First-principles data

crystal; system; functional; remark; ²⁷Al quadrupolar coupling constant [MHz]
w-aluminum nitride; defect pair of beryllium on the aluminum site and the nitrogen vacancy (Be_Al–V_N), charge -1, spin 1/2, about Cs symmetry, nucleus: Al with 3 N at 1.92 to 1.96 Å, 2.98 Å from the atom with the most spin, mean of 2 alike; DD-PBE0 on HSE06 geometries; the sign means little, as η is near 1; 5.10